double perovskite YSr₂SbO₆
functional: DFT-r2SCAN
density: 5.69 g/cm³
energy above competing phases: -72 meV/atom
cohesive energy: 5.67 eV/atom

VTaC (P3m1, No. 156)
functional: DFT-r2SCAN
density: 10.92 g/cm³
energy above competing phases: 58 meV/atom
cohesive energy: 7.32 eV/atom
states at Fermi level: 0.30 per eV per atom

Ti₂PbO₆ (P3̄1m, No. 162)
functional: DFT-r2SCAN
density: 6.45 g/cm³
energy above competing phases: 19 meV/atom
cohesive energy: 5.77 eV/atom

Ag₂SeO₄ (Fddd, No. 70)
functional: r²SCAN+rVV10
density: 6.12 g/cm³
energy above competing phases: -51 meV/atom
cohesive energy: 3.49 eV/atom

TiMo3B4 (Amm2)
functional: DFT-r2SCAN
density: 7.67 g/cm³
energy above competing phases: 5 meV/atom
cohesive energy: 6.48 eV/atom
states at Fermi level: 0.45 per eV per atom

Pt₃U (P6₃/mmc, No. 194)
functional: DFT-r2SCAN
density: 19.17 g/cm³
energy above competing phases: -67 meV/atom
cohesive energy: 6.51 eV/atom
states at Fermi level: 1.11 per eV per atom
experiment: density 19.43 g/cm³ (DO19 type, X-ray density, X-ray diffraction)

AgAsO₃ (C2/m, No. 12)
functional: DFT-r2SCAN
density: 6.29 g/cm³
cohesive energy: 3.83 eV/atom

cubic ZnKF₃
functional: DFT-r2SCAN
density: 4.05 g/cm³
energy above competing phases: -22 meV/atom
cohesive energy: 3.83 eV/atom
experiment: density 4.024 g/cm³ (cubic perovskite, 295 K, X-ray density)